DFT results

Calculations on PdPt3Zn4 (P4/mmm, no. 123) with r2SCAN+D3(BJ)-ATM+SOC yield a DOS near E_F (about ±0.2 eV) of 0.193 states/eV per atom.
Calculations on Fe6ZnSi (P4/mmm, no. 123) with SOGGA11 yield a DOS near E_F (about ±0.2 eV) of 0.925 states/eV per atom, a spin polarisation of the electronic states near the Fermi level of -33.07 % and a maximum local spin moment of 2.499 Bohr magnetons.
Calculations on MgYNi2Bi2 (P-3m1, no. 164) with MS0 yield a DOS near E_F (about ±0.2 eV) of 0.377 states/eV per atom.
With HISS, we obtain for NiAs-type scandium monotelluride (+2% (11-20) biaxial strain, out-of-plane dimension fixed) a DOS near E_F (about ±0.2 eV) of 0.473 states/eV per atom, an average v_F of 4.933 10⁵ m/s, a strain energy per atom of 10.58 meV atom⁻¹ and a mean biaxial stress (tension positive) of 3.181 GPa.
With r2SCAN, we obtain for ZrAuCuIn (F-43m, no. 216) a DOS near E_F (about ±0.2 eV) of 0.343 states/eV per atom, an average v_F of 6.816 10⁵ m/s, a direction-averaged ω_p of 5.077 eV and a direction-averaged ρλ of 14.19 10⁻¹⁶ Ω m².
Calculations on Zr3Cu2AuAl3 (P-62m) with HSE06 yield a DOS near E_F (about ±0.2 eV) of 0.225 states/eV per atom.
With HSE06, we obtain for AgCu2AuSn2 (I4mm) (+5.4% shear strain between [110] and [001]) a DOS near E_F (about ±0.2 eV) of 0.270 states/eV per atom, a strain energy per atom of 1.748 meV atom⁻¹ and a shearing stress of 0.655 GPa.
With PBEsol, we obtain for La4Mg3Ga (R-3m, no. 166) (at p = 3 GPa) a DOS near E_F (about ±0.2 eV) of 0.910 states/eV per atom.